Computed values

amorphous SiO2 with 4.1 OH per nm², carrying the product of O-H* + Mo(MeCp)(CO)2(NO) → O-Mo(CO)2(NO)* + MeCpH, reaction Mo(CO)2(NO)* + H2 → MoH(CO)2(NO)* + H* (with that H on an atom that held the fragment), supercell area 1.45 nm², p_gas = 10 Pa by transition-state theory on r²SCAN+rVV10 (remark: not checked against measurements; one patch of a glass that a learned potential made; the slab has a lower form; with estimated vibrations) → log10 of the prefactor of the reaction from the adsorbed state in s⁻¹ (250 °C) 13.2, log10 of the rate constant of the reaction from the adsorbed state in s⁻¹ (250 °C) 4.2
clean (110) facet of W, reaction [C2H6N]* + MoO2Br2 → Br* + [C2H6N]MoO2Br* at a full inhibitor layer of bis(dimethylamino)dimethylsilane (bound by SiMe2(NMe2)2 → SiC4H12N* + C2H6N*; 1.3 per nm²), 1.48 nm² of surface per supercell by optB88-vdW//r²SCAN+rVV10 (remark: not checked against measurements) → transition-state energy (relative to the separated reactants) -3.25 eV, reaction energy (from the separated reactants to the adsorbed products) -3.98 eV, reaction energy (from the separated reactants to the separated products) -0.55 eV